Simulation summary

Formula, Symmetry, System, Functional, Computed Eg (direct) [eV], lab value
Ta3VO10 (tantalum vanadium oxide), Pm, -1% [100] uniaxial strain, GLLB-SC, 2.957, -
Pb2ZrSnO6, P4/mmm, -, revPBE, 2.308, -
InAlN2, P3m1, -1.5% uniaxial strain along [0001], GLLB-SC, 2.195, "Al0.5In0.5N (alloy, wurtzite, P63mc): optical gap = 2.56 eV (film, sputtered on sapphire, degenerate n-type 10^20-10^21 cm-3, Burstein-Moss shifted)"
β-Si3N4, -, +1.6% biaxial strain parallel to (0001), GFN1-xTB (tight binding), 4.819, "unstrained Si3N4 (c (cubic), Fd-3m): band gap = 4.8 eV"
Sc2InGaO6 (scandium indium gallium oxide), P-3m1, -, r2SCAN0, 4.875, -
Mo1 S1 Se1, P6_3mc, -, PBE0, 2.911, -
Cl1 Sc1 Te1, -, "atomically thin sheet, +2% uniaxial strain along the shortest lattice vector", DFT-LDA, 1.992, -
Al4 S3 Se3, P2/m, +1.5% [100] uniaxial strain, DFT-LDA, 0.548, -